Simulation summary

Crystal  Space group  System  Theory  Mean distance to the nearest neighbour [Å]  Distance between the film's outermost nuclei [Å]  Shortest distance between two atoms [Å]
ordered Cd0.6Zn0.4Se0.8Te0.2  Cm, monoclinic  (0 1 0) facet, film 8.6 angstroms in thickness  DFT (PBE)  2.544  7.116  2.422